DFT results

[DFT (LDA)] orthorhombic TiMo7 (space group Cmmm, no. 65): theoretical band gap E_g = 0.0 eV
[DFT-PBEsol] tetragonal ScZr4TaSi4 (space group P4/m, no. 83): electron-phonon resistivity at 300 K = 51 μΩ·cm
[MACE-MPA-0 (machine-learned potential)] Ca3Pd6Sn2Pb (space group C2/m): Voigt–Reuss–Hill shear modulus = 23.61 GPa, Young's modulus (Voigt–Reuss–Hill average) = 57.44 GPa, highest zone-center phonon frequency of the computed cell = 207.6 cm⁻¹, CaPd2Sn–CaPd2Pb mixing energy (R-3m endmembers as reference) = 6.032 meV/atom, VRH Poisson's ratio = 0.216, polycrystalline P-wave velocity = 2.892 km/s
[HSEsol] orthorhombic B4P3Sb (space group Amm2, no. 38), under uniaxial strain of +1.5% in the [001] direction, other dimensions fixed: theoretical band gap E_g = 0.9 eV